First-principles data

Compound, Symmetry, Case, Method, Elastic Debye temperature [K]
InGaAl4P2As4, Pmm2, 1 + 1 superlattice, GFN1-xTB (tight binding), 308.6